Computed values

Compound, Symmetry, Case, Theory, Remark, Result
Ni₂Te, "Cmcm, orthorhombic", "biaxial ε∥ = +1%, (010) plane", r2SCAN+rVV10, -, longest Te–neighbour distance in the first coordination sphere 2.479 Å; perpendicular strain ε⊥ along the (010) normal -1.140 %
Zr₂NiAg, "Fm3̄m, cubic", -, HSE06, doubtful: it includes the strain energy of another functional's geometry, E_form 0.00 eV/atom
CdAu₂Al, "P4/mmm, tetragonal", -, PET-OMat-S (machine-learned potential), -, elastic constant C44 18.88 GPa; Poisson's ratio from the Hill-averaged bulk and shear moduli 0.431
Ag₂InScSe₃S, "P1, triclinic", -, r2SCAN-L, -, calculated minimum direct band gap 1.575 eV
Hf₃STe₃Se₂, "P1, triclinic", -, r2SCAN+D3(BJ), -, atomic volume 28.1 Å³/atom
ordered Ba₀.₂₅Sr₀.₅Ca₀.₂₅O, "Cmmm, orthorhombic", -, r²SCAN, -, longest Ba–neighbour distance in the first coordination sphere 2.691 Å
Ti₃MoAl₂, "P4/mmm, tetragonal", -, HISS, -, average DOS within approximately ±0.2 eV of the Fermi level 0.330 states/eV per atom
Mg2Hg2SSe3, P3m1, "-3% biaxial strain in the (10-10) plane, other dimensions held", PET-OMAD-S (machine-learned potential), without LO-TO splitting, ω_max(Γ) 364 cm-1
Ga₂AlN₃, "I4̄m2, tetragonal", -, SevenNet-0 (machine-learned potential), -, atomic volume 11.3 Å³/atom
Ca3SbBr3, Pm-3m, -, PBEsol, -, Poisson's ratio from the Hill-averaged bulk and shear moduli 0.240; isotropic aggregate VP 4.089 km/s; transverse wave speed cT in a polycrystalline solid 2.393 km/s; Debye temperature from elastic wave velocities 250.6 K
wurtzite GaAs, -, -, r²SCAN, -, Γ-point frequency of the computational cell's topmost phonon branch 266.9 cm-1
ordered Cs₀.₅RbK₀.₅S, "P4̄m2, tetragonal", -, SevenNet-l3i5+D3(BJ) (machine-learned potential), -, Debye temperature from elastic wave velocities 141.7 K
ordered YMn₂Sn₀.₅Si₁.₅, "Amm2, orthorhombic", -, PBEsol, -, average DOS within approximately ±0.2 eV of the Fermi level 0.623 states/eV per atom; DOS spin polarization near EF -20.04 %; max. atomic spin moment ms 1.867 μB
ZrPt₂Zn, "P4/mmm, tetragonal", -, HSE06, -, elastic constant C13 146.1 GPa; elastic constant C33 296.8 GPa; elastic constant C44 60.06 GPa; Poisson's ratio from the Hill-averaged bulk and shear moduli 0.343; isotropic aggregate VP 4.431 km/s; transverse wave speed cT in a polycrystalline solid 2.164 km/s
Pd₆In₃HfGa₂, "Cmmm, orthorhombic", -, r2SCAN+SOC, -, atomic volume 16.6 Å³/atom
Al₃As₂Bi, "P3m1, trigonal", -, LDA, -, E_form -0.23 eV/atom